DFT results

| compound | space group | system | functional | remark | transverse orbital magnetoresistance Δρ/ρ at Bλ = 100 T nm (averaged over three axes) [%] | transverse orbital magnetoresistance Δρ/ρ at Bλ = 1000 T nm (averaged over three axes) [%] | orbital contribution to the longitudinal magnetoresistance at Bλ = 100 T nm, averaged over x, y and z [%] | orbital contribution to the longitudinal magnetoresistance at Bλ = 1000 T nm, averaged over x, y and z [%] |
|---|---|---|---|---|---|---|---|---|
| Li2PdAl | F-43m | r2SCAN structure | LAK + Boltzmann transport with a constant mean free path | not checked against measurements | 0.45 | 18 | 0.17 | 6.0 |
| La₂InSi₂ | Pbam | relaxed using the r2SCAN functional, c the shortest axis and b the longest | HSE06 + Boltzmann transport with a constant mean free path | not checked against measurements | 2.6 | 48 | 1.2 | 19 |
| Heusler Pd2HfAl | Fm-3m | r2SCAN structure | LAK + Boltzmann transport with a constant mean free path | not checked against measurements; the lattice has imaginary phonons at 295 K in one or more functionals | 1.4 | 41 | 0.75 | 12 |
| LaRe₂Si₂ | Imma | r2SCAN-relaxed structure, a < b < c | LAK + Boltzmann transport with a constant mean free path | not checked against measurements | 1.9 | 57 | 0.91 | 19 |
| anti-NiAs-type RhB | - | structure optimized with r2SCAN | r2SCAN + Boltzmann transport with a constant mean free path | not checked against measurements | 0.42 | 28 | 0.18 | 11 |
| KCu2Se2 | I4/mmm | r2SCAN structure | r2SCAN + Boltzmann transport with a constant mean free path | not checked against measurements | 1.0 | 40 | 0.28 | 4.4 |
| B2 CuBe | - | structure optimized with r2SCAN | PBEsol + Boltzmann transport with a constant mean free path | not checked against measurements | 0.25 | 9.5 | 0.088 | 4.9 |
| HfNiGa | P6̄2m | structure optimized with r2SCAN | LAK + Boltzmann transport with a constant mean free path | not checked against measurements | 1.1 | 47 | 0.51 | 23 |
| Hf₃Ni₂Si₃ | Cmcm | r2SCAN-relaxed structure, a < b < c | r2SCAN + Boltzmann transport with a constant mean free path | not checked against measurements | 1.3 | 23 | 0.53 | 9.9 |
| 1T-TiTe₂ | P3̄m1 | structure optimized with r2SCAN | LAK + Boltzmann transport with a constant mean free path | not checked against measurements; without dispersion, so weakly bound layers or chains may lie too far apart; the lattice has imaginary phonons at 295 K in one or more functionals | 1.2 | 48 | 0.49 | 13 |
| C15 SrPt₂ | - | structure optimized with r2SCAN | r2SCAN + spin-orbit coupling + Boltzmann transport with a constant mean free path | not checked against measurements | 1.1 | 50 | 0.65 | 19 |
| Pt₃O₄ | Pm3̄n | structure optimized with r2SCAN | PBEsol + Boltzmann transport with a constant mean free path | not checked against measurements | 1.3 | 32 | 0.45 | 4.8 |
| YAu | Cmcm | r2SCAN-relaxed structure, a < c < b | LAK + Boltzmann transport with a constant mean free path | not checked against measurements | 1.6 | 44 | 0.83 | 18 |
| NaSn₅ | P4̄2₁m | structure optimized with r2SCAN | LAK + Boltzmann transport with a constant mean free path | not checked against measurements | 3.4 | 140 | 0.95 | 17 |
| MgAuGa | P6̄2m | structure optimized with r2SCAN | PBEsol + Boltzmann transport with a constant mean free path | not checked against measurements | 2.5 | 54 | 1.3 | 19 |
| hcp Hf | P6₃/mmc | structure optimized with r2SCAN | PBEsol + Boltzmann transport with a constant mean free path | not checked against measurements | 0.48 | 22 | 0.16 | 3.4 |